crystal & symmetry & system & functional & remark & result \\
\hline
beta-Si3N4 & P63/m & P on Si's site next to interstitial O, charge 0, spin 1/2, about Cs symmetry, nucleus: N with 3 Si at 1.74 to 1.75 Å, 2.8 Å from the atom with the most spin, mean of 2 alike & r2SCAN on HSE06 geometries & in a test radical the isotropic part was over 25% off the all-electron value & isotropic ¹⁴N hfcc 7.48 MHz; dipolar hyperfine coupling T of ¹⁴N (A∥ = A_iso + 2T) 4.19 MHz \\
h-BN & P6_3/mmc, hexagonal & H-vacancy pair (H_i–V_B), at the measured lattice, charge -1, spin 1/2, about C2v symmetry, nucleus: N with 2 B at 1.39 to 1.41 Å, with the most spin, mean of 2 alike & DD-PBE0 on HSE06 geometries & - & isotropic ¹⁴N hfcc 82.8 MHz; dipolar hyperfine coupling T of ¹⁴N (A∥ = A_iso + 2T) 22.2 MHz; ¹⁴N nuclear quadrupole coupling constant 1.14 MHz; spin density integrated over the atom's Voronoi cell 0.432 electrons \\
GaN & - & vacancy-Si pair (VGa–SiGa), charge -1, spin 1/2, about C1 symmetry, nucleus: N with 4 Ga at 1.94 to 1.96 Å, 2.97 Å from the atom with the most spin & HSE06 & - & isotropic ¹⁴N hfcc 4.73 MHz; dipolar hyperfine coupling T of ¹⁴N (A∥ = A_iso + 2T) 2.00 MHz; ¹⁴N nuclear quadrupole coupling constant -0.05 MHz; spin density integrated over the atom's Voronoi cell 0.035 electrons; PAW-sphere s spin population of the atom 0.002 electrons; integrated p spin density inside the atomic PAW sphere 0.025 electrons \\
monoclinic HfO2 & P2_1/c, monoclinic & N-N pair (NO–NO), charge +2, spin 1, on the O site with 3 Hf at a mean 2.08 Å and the O site with 3 Hf at a mean 2.08 Å, about C1 symmetry, nucleus: N with 1 N at 1.27 Å and 2 Hf at 2.22 to 2.26 Å, part of the defect and with the most spin & HSE06 & - & isotropic ¹⁴N hfcc 13.7 MHz; dipolar hyperfine coupling T of ¹⁴N (A∥ = A_iso + 2T) -11.6 MHz; spin density integrated over the atom's Voronoi cell 0.863 electrons; PAW-sphere s spin population of the atom 0.020 electrons; integrated p spin density inside the atomic PAW sphere 0.551 electrons \\
sinoite (Si2N2O) & - & Fe substitutional on Si (FeSi), charge -1, spin 5/2, about C1 symmetry, nucleus: N with 2 Si at 1.67 to 1.68 Å and 1 Fe at 1.91 Å, 1.91 Å from the atom with the most spin & HSE06 & - & isotropic ¹⁴N hfcc 5.62 MHz; dipolar hyperfine coupling T of ¹⁴N (A∥ = A_iso + 2T) 0.85 MHz; ¹⁴N nuclear quadrupole coupling constant -1.32 MHz; asymmetry of the EFG tensor 0.71; spin density integrated over the atom's Voronoi cell 0.165 electrons; PAW-sphere s spin population of the atom 0.010 electrons \\
AlN & - & vacancy on the N sublattice (VN), charge +2, spin 1/2, about C3v symmetry, nucleus: N with 4 Al at 1.83 to 1.92 Å, 1.83 Å from the atom with the most spin, mean of 6 alike & PBEsol on HSE06 geometries & - & isotropic ¹⁴N hfcc 3.11 MHz; dipolar hyperfine coupling T of ¹⁴N (A∥ = A_iso + 2T) 0.96 MHz; ¹⁴N nuclear quadrupole coupling constant 0.40 MHz; spin density integrated over the atom's Voronoi cell 0.019 electrons \\